Computed values

AlSc (Pm-3m), B interstitial, under 1 bar each of B2H6 and H2, if no compound forms by r2SCAN (remark: not checked against measurements) -> base-10 logarithm of the solid solubility of boron at 100 °C in atoms per matrix atom -6.7